Simulation summary

Crystal  Symmetry  Method  Calculated widest gap near the Fermi level [eV]  Calculated gap between filled and empty levels [eV]
HgCd₅Se₆  P31m, No. 157  HSE12  1.731  1.731